crystal	space group	functional	result
As3GeNaSi2	P6_3	r²SCAN	d_h 8.2 pC/N; lowest principal piezoelectric d coefficient (E ∥ polar axis) -2.7 pC/N; maximum shear piezoelectric coefficient 12.7 pC/N; maximum thickness-shear electromechanical coupling coefficient k² 2.9 %
C3Si	P6_3mc	r²SCAN	d_h 0.1 pC/N; lowest principal piezoelectric d coefficient (E ∥ polar axis) -0.1 pC/N; maximum shear piezoelectric coefficient 3.4 pC/N; maximum thickness-shear electromechanical coupling coefficient k² 0.3 %
BeO4PRb	Pna2_1	r²SCAN	d_h 1.2 pC/N; lowest principal piezoelectric d coefficient (E ∥ polar axis) -2.5 pC/N; maximum shear piezoelectric coefficient 7.7 pC/N; maximum thickness-shear electromechanical coupling coefficient k² 3.1 %
LiO6SbW	R3	r²SCAN	d_h 0.1 pC/N; lowest principal piezoelectric d coefficient (E ∥ polar axis) -1.4 pC/N; maximum shear piezoelectric coefficient 9.9 pC/N; maximum thickness-shear electromechanical coupling coefficient k² 3.7 %
BHO2	P1	r²SCAN	d_h 13.3 pC/N; maximum shear piezoelectric coefficient 21.6 pC/N; maximum thickness-shear electromechanical coupling coefficient k² 16.0 %; clamped piezoelectric film sensing FoM 23.1 GV/m
chalcopyrite CaGeN2	-	r²SCAN	d_h 0.0 pC/N; maximum shear piezoelectric coefficient 227.5 pC/N; maximum thickness-shear electromechanical coupling coefficient k² 40.8 %; clamped piezoelectric film sensing FoM 22.7 GV/m
HfLi2MgNb2O18W3	P3	r²SCAN	d_h 8.1 pC/N; lowest principal piezoelectric d coefficient (E ∥ polar axis) 0.0 pC/N; maximum shear piezoelectric coefficient 110.0 pC/N; maximum thickness-shear electromechanical coupling coefficient k² 58.2 %
Al2O13Si2Ti3	P31m	r²SCAN	d_h 2.0 pC/N; lowest principal piezoelectric d coefficient (E ∥ polar axis) 0.2 pC/N; maximum shear piezoelectric coefficient 11.8 pC/N; maximum thickness-shear electromechanical coupling coefficient k² 4.3 %
IKO3	R3c	r²SCAN	d_h 47.0 pC/N; maximum shear piezoelectric coefficient 65.9 pC/N; maximum thickness-shear electromechanical coupling coefficient k² 20.3 %
LiVO3	R3c	r²SCAN	d_h 8.9 pC/N; lowest principal piezoelectric d coefficient (E ∥ polar axis) 0.2 pC/N; maximum shear piezoelectric coefficient 190.4 pC/N; maximum thickness-shear electromechanical coupling coefficient k² 71.9 %
AlLaN2	P3_121	r²SCAN	d_h 0.0 pC/N; maximum shear piezoelectric coefficient 9.9 pC/N; maximum thickness-shear electromechanical coupling coefficient k² 4.5 %
Mg2SnGeN4	Pmn21	r²SCAN	d_h 0.7 pC/N; lowest principal piezoelectric d coefficient (E ∥ polar axis) -4.1 pC/N; maximum shear piezoelectric coefficient 9.5 pC/N; maximum thickness-shear electromechanical coupling coefficient k² 8.4 %
Br3GeI3Na2Sn	R3	r²SCAN+rVV10	d_h 104.4 pC/N; lowest principal piezoelectric d coefficient (E ∥ polar axis) 19.6 pC/N; maximum shear piezoelectric coefficient 89.2 pC/N; maximum thickness-shear electromechanical coupling coefficient k² 28.2 %
Al3H2LiO6	R3m	r²SCAN	d_h 31.7 pC/N; lowest principal piezoelectric d coefficient (E ∥ polar axis) 3.4 pC/N; maximum shear piezoelectric coefficient 16.2 pC/N; maximum thickness-shear electromechanical coupling coefficient k² 14.6 %
Ba2O4Ti	Fmm2	r²SCAN	d_h 28.4 pC/N; lowest principal piezoelectric d coefficient (E ∥ polar axis) -16.1 pC/N; maximum shear piezoelectric coefficient 121.0 pC/N; maximum thickness-shear electromechanical coupling coefficient k² 43.5 %
AcAlN2	P2_12_12_1	r²SCAN	d_h 0.0 pC/N; maximum shear piezoelectric coefficient 7.6 pC/N; maximum thickness-shear electromechanical coupling coefficient k² 0.8 %
BN	F-43m	r²SCAN	d_h 0.0 pC/N; maximum shear piezoelectric coefficient 2.1 pC/N; maximum thickness-shear electromechanical coupling coefficient k² 3.1 %; clamped piezoelectric film sensing FoM 15.7 GV/m
alpha-quartz SiO2	P3221	r²SCAN	d_h 0.0 pC/N; maximum shear piezoelectric coefficient 4.7 pC/N; maximum thickness-shear electromechanical coupling coefficient k² 1.9 %
Al2LaN3	Cmc2_1	r²SCAN	d_h 3.8 pC/N; lowest principal piezoelectric d coefficient (E ∥ polar axis) -0.6 pC/N; maximum shear piezoelectric coefficient 16.1 pC/N; maximum thickness-shear electromechanical coupling coefficient k² 9.9 %
chalcopyrite BeSiN2	I-42d	r²SCAN	d_h 0.0 pC/N; maximum shear piezoelectric coefficient 0.4 pC/N; maximum thickness-shear electromechanical coupling coefficient k² 0.1 %; clamped piezoelectric film sensing FoM 1.4 GV/m
AlN2Y	P3_121	r²SCAN	d_h 0.0 pC/N; maximum shear piezoelectric coefficient 12.6 pC/N; maximum thickness-shear electromechanical coupling coefficient k² 8.5 %
TaO(AsO4)	Cmc21	r²SCAN	d_h 5.7 pC/N; lowest principal piezoelectric d coefficient (E ∥ polar axis) 0.4 pC/N; maximum shear piezoelectric coefficient 2.8 pC/N; maximum thickness-shear electromechanical coupling coefficient k² 0.1 %
Be2N3P	Cmc2_1	r²SCAN	d_h 0.1 pC/N; lowest principal piezoelectric d coefficient (E ∥ polar axis) -0.1 pC/N; maximum shear piezoelectric coefficient 1.1 pC/N; maximum thickness-shear electromechanical coupling coefficient k² 0.3 %
BaO3S	R3m	r²SCAN	d_h 21.8 pC/N; lowest principal piezoelectric d coefficient (E ∥ polar axis) -6.7 pC/N; maximum shear piezoelectric coefficient 31.8 pC/N; maximum thickness-shear electromechanical coupling coefficient k² 11.1 %